Calculated properties

Si(100)(2×1) with 0.5 ML OH and 0.5 ML H paired on each dimer, with OH confined to one side of the row, Si atom (in a molecule with no bond to the surface; bonded to O and 3 C) of intact adsorbed SiMe3(OMe), coverage 0.85 × 10¹⁴ cm⁻²
functional: r2SCAN ΔSCF on r2SCAN+rVV10 geometries
remark: its lab check passed, but had no case like this; the surface is metastable, as it has a lower form
Si 2p3/2 binding energy (referenced to the vacuum level of the adsorbate-free surface, calibrated to one measured line): 106.21 eV
XPS chemical shift of Si 2p3/2 from the substrate component: 2.64 eV
Si 2p3/2 core-level shift excluding final-state screening, relative to the same line of the substrate: 0.51 eV
final-state component of the Si 2p3/2 CLS (referenced to the substrate line): 2.13 eV